First-principles data

GaB$_2$P$_3$ [I$\bar{4}$m2, tetragonal] by PBE → lattice constant a 3.398 Å, lattice constant c 14.97 Å
ZnCd$_2$Hg$_3$S$_3$Te$_3$ [Cm, monoclinic], (010) surface, 19.5 Å film by HSE06 → electron affinity 4.79 eV
MoGaAs [I4mm, tetragonal] by PET-OMat-S (machine-learned potential) → elastic constant C44 118.5 GPa, Poisson's ratio (Hill average) 0.170
Ge5Si [P3m1], (11-20) surface, 6.1 Å film, hydrogen-capped by RPBE → ionization energy 4.61 eV
LaGeSn [I$\bar{4}$m2, tetragonal], (100) surface, 8.7 Å film by r2SCAN → density of states within about 0.2 eV of the Fermi level 0.318 states/eV per atom
PbPTe$_3$, P-site Se (Se$_{P}$) in a sheet, 1 in 6 by PBEsol (remark: doubtful: the moment doesn't fit the electron count, so bands are partly filled on this k-mesh) → calculated widest gap near the Fermi level 0.536 eV, calculated gap between filled and empty levels 0.000 eV
Sn3TeSSe4, sheet by r2SCAN → energy of mixing from Sn3S2Se4 and Sn3Te2Se4 as such sheets 14.28 meV/atom
NbWS$_2$Se$_2$ [Pm, monoclinic], S-site P (P$_{S}$) (site 1 of 4), 12.5% P by r²SCAN+rVV10 → density of states within about 0.4 eV of the Fermi level 0.475 states/eV per atom